r²SCAN gives CaNiGa2 (Cmcm) a density of states within about 0.2 eV of the Fermi level of 0.438 states/eV per atom.
v2-sregTM gives a (10-10) film of MgSc3In2 (about 9 Å thick ({211} on the underlying cubic axes)) a density of states within about 0.2 eV of the Fermi level of 1.010 states/eV per atom.
r²SCAN gives Hf3O (P6322) a density of states within about 0.2 eV of the Fermi level of 0.501 states/eV per atom.
r2SCAN+rVV10 gives the (101) surface of PtGaSi (P4/nmm) (10.1 Å film) (remark: doubtful) a density of states within about 0.2 eV of the Fermi level of 0.451 states/eV per atom.
GGA-PBEsol gives a slab cut parallel to the (010) plane of IrGa2O6 (roughly 10 angstroms thick, using the ordered phase's crystallographic axes) a density of states within about 0.2 eV of the Fermi level of 0.546 states/eV per atom.
r2SCAN+D3(BJ)-ATM+SOC predicts that the Sc3Se(001) surface (Cmcm) (12.7 Å thick layer) has a density of states within about 0.2 eV of the Fermi level of 1.119 states/eV per atom.
HSE predicts that the CeNi2As2(100) surface (P4/nmm) (6.3 Å thick layer) has a density of states within about 0.2 eV of the Fermi level of 0.526 states/eV per atom.
r²SCAN gives the (110) surface of HfPd5In4 (P4/mmm) (4.7 Å film) a density of states within about 0.2 eV of the Fermi level of 0.497 states/eV per atom.